Calculated properties

At the PBE level, CrMnSb2 (Pmma) shows a magnetic moment of 0.82 μB/atom.
According to PBE, hexagonal H1 S1 Sc1 (No. 194) has a magnetic moment of 0.00 μB/atom.